Computed values

* AlAu$_3$Ag in Cm: PET-OMAD-S (machine-learned potential) θ$_D$ from the mean sound velocity 156.8 K